{"compound": "monoclinic HfO2", "space_group": "P2_1/c, No. 14", "system": "complex formed by a nitrogen dopant on an oxygen site and a barium dopant on a hafnium site, charge +2, at a 3-fold site of O, C1 symmetry", "method": "RPBE at r2SCAN's lattice", "interatomic distance d_N–O from the defect N, averaged over 2 adjacent O atoms [Å]": 1.375}
{"compound": "second transition state in the aqueous cleavage of the Si-O bond of Si(CH=CH2)(OH)2-OSiH3 (a cluster model of a low-k film or a silane's monolayer) by H3PO4", "system": "3 further explicit waters, etchant at 1 mol/L, associative path; at this point: H transfer", "method": "ωB97M-V/SMD//B3LYP-D4", "Wiberg bond order between the central Si and the leaving O": 0.45, "central Si atomic charge (IAO) [e]": 1.75, "IAO partial charge of the leaving oxygen atom [e]": -0.93}
{"compound": "NH2 adsorbed on Ru(0001) precovered with 2.5 acac per nm²", "system": "1.59 nm² cell, acac: acetylacetonate", "method": "optB88-vdW//rev-vdW-DF2", "remark": "the same calculation in rev-vdW-DF2 missed its lab check on clean surfaces; the clean surface's cell may differ in width", "coverage-induced change in adsorption energy from the clean surface (positive if weaker) [eV]": 0.00}
{"compound": "Ca5Ge3", "space_group": "I4/mcm, No. 140", "system": "r2SCAN structure", "method": "HSE06 + Boltzmann transport with a constant relaxation time", "remark": "the same calculation in r2SCAN missed its lab check on Hall coefficients for a constant mean free path; the structure isn't fully relaxed; its Fermi surface is small, so slight doping could change this greatly; a component's sign depends on the scattering that is assumed", "ordinary Hall coefficient for B ∥ a and ωcτ ≪ 1 at 295 K (RH < 0 for electrons) [×10⁻¹⁰ m³/C]": -276, "ordinary Hall coefficient R0 in the low-field limit (T = 295 K, H ∥ c, negative for electrons) [×10⁻¹⁰ m³/C]": -403, "orientation-averaged normal Hall coefficient at 295 K (low field, negative for n-type conduction) [×10⁻¹⁰ m³/C]": -319}